Simulation summary

compound	space group	system	theory	remark	result
orthorhombic disilicon dinitride oxide (Si2N2O)	Cmc21	F_O–Vac_Si pair, charge -2, spin 1/2, about C1 symmetry, nucleus: Si with 1 O at 1.63 Å and 3 N at 1.68 to 1.76 Å, 1.68 Å from the atom with the most spin, mean of 2 alike	DFT-HSE06	-	net spin within the atom's Voronoi cell 0.007 electrons; s-orbital spin population in the atom's PAW sphere -0.004 electrons; p-orbital spin population in the atom's PAW sphere -0.004 electrons; d-orbital spin population in the atom's PAW sphere 0.011 electrons
clean (110) facet of W	-	HfCl4 adsorbed on a full inhibitor layer of pyridine (bound by pyridine → C5H4N* + ½ H2; 4.7 per nm²), less one molecule per cell,, 1.48 nm² supercell	transition-state theory on optB88-vdW//r2SCAN+rVV10	not checked against measurements; the inhibitors move aside, over an unknown barrier; with estimated vibrations	Arrhenius activation energy of molecular desorption at 250 °C 2.12 eV; common logarithm of k_des in s⁻¹ for the molecularly adsorbed species leaving intact at 150 °C -6.9; common logarithm of k_des in s⁻¹ for the molecularly adsorbed species leaving intact at 250 °C -2.1; common logarithm of k_des in s⁻¹ for the molecularly adsorbed species leaving intact at 350 °C 1.2
gas-phase reaction HfI4 + SiF(OSiH3)3 → HfFI3 + SiI(OSiH3)3	-	second reactant: a molecular model of a fluoride; surface modeled: silica	ωB97X-D3(BJ)	-	entropy of reaction at 298 K and 1 bar 23.7 J/(mol K); ΔZPVE from reactants to products -2.0 kJ/mol
NiAl(110) at zero adsorbate coverage	-	etch step ClF3(g) → ClF (on 1 Al) + F (on 1 Al) + F (on 2 Al) (ClF3 breaking its Cl-F bond), 0.92 nm² surface cell	r2SCAN+rVV10	not checked against measurements; no saddle was found	Ea from the initial state of the path 0.00 eV
clean (111) facet of Cu	-	reaction MoO2Cl2 → MoO2Cl* + Cl* at a full inhibitor layer of acetic acid (bound by AcOH → C2H3O2* + ½ H2; 6.7 per nm²), lateral cell area 1.48 nm², under 10 Pa of gas	transition-state theory on optB88-vdW//r2SCAN+rVV10	not checked against measurements; from a constrained structure, not a true saddle; the inhibitors move aside, over an unknown barrier; the top may be a constrained point on the way into the layer; with estimated vibrations	activation energy of the reaction from the adsorbed state, from the local Arrhenius slope at 400 °C 0.63 eV; lg(k/s⁻¹) for the reaction starting from the adsorbed state, 400 °C 8.6; log10 kr (reverse reaction, kr in s⁻¹) at 400 °C 7.1; log₁₀ of the forward reaction rate per surface site (s⁻¹) at 400 °C, back reaction ignored -1.1
cubic OsAl	Pm-3m	bound F–vacancy pair, with the vacancy on the Al site,	r2SCAN+rVV10 on rescaled r2SCAN geometries	not checked against measurements; the lone vacancy reconstructs, with one Os atom moved from its own site to a site of Al	log10 of the vacancy concentration per host atom required to trap 50% of the F at 100 °C -46.0; log10 of the vacancy concentration per host atom required to trap 50% of the F at 400 °C -25.7; log10 of the vacancy concentration per host atom required to trap 50% of the F at 800 °C -16.3
O atom in an interstitial site of the asymmetric 86° (8 -9 1 5)/(4 -3 -1 -15) GB in hcp Ru	-	number 136 of 143 candidate sites, most stable first, ranked by a machine-learned force field, solute areal density 0.97 nm⁻²	PBEsol + Landauer transport	the same calculation in r2SCAN missed its lab check on pure metals' clean boundaries	excess specific resistance relative to the clean boundary 0.030 fΩ m²; area-specific resistance 0.846 fΩ m²; average reflection probability R for electrons incident from the (8 -9 1 5) grain 55.1 %; average reflection probability R for electrons incident from the (4 -3 -1 -15) grain 60.9 %; Landauer conductance per unit area 0.6857 ×10¹⁵ S/m²
model native oxide of W: a-WO3, 4.1 OH nm⁻²	-	reaction C2H3O2* + H2O → AcOH + OH* at a full inhibitor layer of acetic acid (bound by AcOH + OH* → C2H3O2* + H2O; 3.4 per nm²), lateral cell area 1.46 nm², under 10 Pa of gas	transition-state theory on r2SCAN+rVV10	this method missed its lab check on layers' densities and losses; a higher saddle may lie on the way; one patch of a glass that a learned potential made; other bonds change too; the loss may only thin the layer	log10 of the net turnover frequency in s⁻¹ at 150 °C, neglecting competing reactions -10.4; log10 of the net turnover frequency in s⁻¹ at 250 °C, neglecting competing reactions -8.3; log10 of the net turnover frequency in s⁻¹ at 350 °C, neglecting competing reactions -6.9; log10 of the net turnover frequency in s⁻¹ at 450 °C, neglecting competing reactions -5.8
single N-for-O substitution in an amorphous InGaZnO4 model obtained by cooling at 3 K ps⁻¹	-	O site, d(Ga–O) = 1.84, 1.86 Å and d(In–O) = 2.20 Å in the defect-free cell	DFT-r2SCAN	a learned potential made the glass; not checked against measurements, and a related check on crystals missed; a single hole may be bound too weakly; one site in one model; includes a lasting rearrangement of the glass	U_eff 0.15 eV
bare TiN(100)	-	Si atom (bonded to 3 H and Si, and to N of the surface) of intact adsorbed Si2H6, coverage 0.86 per nm²	r2SCAN on r2SCAN+rVV10 geometries	-	ground-state QTAIM charge of Si 2.15 e; Si Bader charge (core-hole state, incl. hole charge) 1.02 e; ΔN_Bader of the adsorbate (core-hole state minus ground state, overestimates charge transfer) 0.83
conversion of surface-bound CH3C(CH2)CH2 to tmm and atomic hydrogen adsorbates on molybdenum (111)	-	tmm: trimethylenemethane	rev-vdW-DF2	not checked against measurements	reaction energy with each species adsorbed separately -0.43 eV
anion dissociation (MoI4⁻ → MoI3 + I⁻, gas phase)	-	-	ωB97M-V//ωB97X-D3(BJ)	not checked against measurements	dissociation energy D_0 2.39 eV
vapor-phase elimination of atomic F from SnFCl to give SnCl	-	-	CCSD(T)//ωB97X-D3(BJ)	not checked against measurements	bond dissociation energy (BDE) at 0 K 5.11 eV
gas-phase oxidative addition IrCp + Si2H6 → Ir(SiH3)2Cp	-	-	ωB97X-D3(BJ)	-	q_Hirshfeld(Ir) in the first reactant 0.05 e; length of the Si-Si bond of the second reactant that undergoes reaction 2.33 Å; Si–Si Mayer BO (reacting bond of reactant 2) 0.95; net atomic charge of the reacting Si in reactant 2 by Hirshfeld partitioning 0.2 e
P replacing Sc at the Σ3 (112) symmetric tilt boundary about [1-10] in Cu3Au-type Al3Sc	-	replacing Sc at the most open boundary site, coverage of one solute atom per 1.64 nm²	DFT-r2SCAN	not checked against measurements; the solute relaxes over 1 Å off that site	E_seg relative to a substitutional site in bulk Al3Sc (negative if bound) -2.06 eV
bare NiO(100)	-	etch step CH3Cl(g) → CH3 (on 1 Ni) + Cl (on 1 Ni) (CH3Cl breaking its C-Cl bond), 1.38 nm² cell	transition-state theory on HSE06-D3(BJ)//r2SCAN+rVV10	not checked against measurements; a structure isn't fully relaxed; its electronic state is in doubt; no Hubbard U	log10 of the rate per empty site in s⁻¹ for gas-phase reactant at 1 Torr crossing the barrier at 25 °C -31.6; log10 of the rate per empty site in s⁻¹ for gas-phase reactant at 1 Torr crossing the barrier at 250 °C -16.3; log10 of the rate per empty site in s⁻¹ for gas-phase reactant at 1 Torr crossing the barrier at 600 °C -7.9; log10 k (k in s⁻¹) at 25 °C, starting from the adsorbed state -29.2; log10 k (k in s⁻¹) at 250 °C, starting from the adsorbed state -10.6; log10 k (k in s⁻¹) at 600 °C, starting from the adsorbed state -0.6